r²SCAN predicts that a Zn atom (bonded to 5 O; 2.84 Å from the defect) at interstitial H (charge -1; as H on metal; nearest metals Zn at 1.6 Å, In at 2.1 Å, Zn at 2.8 Å, In at 3.0 Å and Ga at 3.3 Å) in amorphous-phase InGaZnO4 (remark: not checked against measurements; a learned potential made the glass; usually not the lowest form at this charge; without the cell's charged background, about 0.2 eV higher per unit of positive charge; with the core hole its sign may differ) has an initial-state Zn 1s binding-energy shift (relative to its element's mean in the defect-free film) of -0.02 eV and an initial-state Zn 1s binding-energy shift (relative to the same atom without the defect) of 0.29 eV.